SG4 predicts that Rb2NiBr4Cl2 in I4/mmm, No. 139 has a DOS near EF (about ±0.2 eV) of 0.177 states/eV per atom.
r2SCAN gives the Bi(Pb) defect in magnesium lead fluoride (MgPbF6) in R-3, No. 148 (1 in 4) a lattice parameter a of 5.197 angstrom, a lattice parameter c of 14.23 angstrom, an average distance from the dopant site to its 6 nearest neighbors of 2.132 angstrom and a relative variation of the volume per atom of 0.937 %.
vdW-DF3-opt1 predicts that a (100)-oriented surface of niobium cobalt silicide (Nb2CoSi2) in C2/m, No. 12 (8.4 Å film) (remark: doubtful: it includes the strain energy of another functional's geometry) has a surface energy of 2.77 J/m^2.
MS-PBEl gives a (010)-oriented surface of intermetallic HfAu5 in Cmmm, No. 65 (18.1 Å film) a DOS near EF (about ±0.2 eV) of 0.458 states/eV per atom.
PBEsol predicts that Sr2CaBN3 in P4/mmm, No. 123 has a formation energy of -1.04 eV atom⁻¹.
MACE-MPA-0 (machine-learned potential) predicts that the Zn(Mg) (q = 0) defect in intermetallic SrMgPt2Zn in I-4m2, No. 119 (25-atom cell, from the pure elements) has a defect formation enthalpy ΔHf of 0.41 eV.
BEEF-vdW gives a (100)-oriented surface of magnesium manganese silicide (MgMnSi) in P4/nmm, No. 129 (3.8 Å film) a magnetic moment per atom of 0.96 μB/atom.
PBEsol gives a (10-10)-oriented surface of intermetallic TbPdIn in P-62m, No. 189 (6.6 Å film) a mean NN distance of 2.801 angstrom, a slab thickness d between the centres of the outermost atoms of 5.035 angstrom and a minimum nearest-neighbour distance of 2.720 angstrom.
r2SCAN predicts that niobium nickel silicide (NbNiSi2) in P4/nmm, No. 129 has a DOS near EF (about ±0.4 eV) of 0.443 states/eV per atom, a spin polarisation near the Fermi level of -20.00 % and a largest atomic spin magnetic moment of 0.401 Bohr magnetons.
r2SCAN gives a (100)-oriented surface of intermetallic Pd8Ag in I4/mmm, No. 139 (8.3 Å film) a surface energy of 1.79 J/m^2.
PBEsol gives V substituting for Ag in AgAlTe2 in I-42d (1 in 8) a calculated HOMO-LUMO gap of 0.000 eV.
r2SCAN gives the V(Ga) (q = 0) defect in magnesium cobalt gallium carbide (MgCo6GaC2) in Fm-3m, No. 225 (40-atom cell) a mean outward relaxation of the nearest neighbours around the defect of 0.134 angstrom and a largest displacement of a host atom of 0.134 angstrom.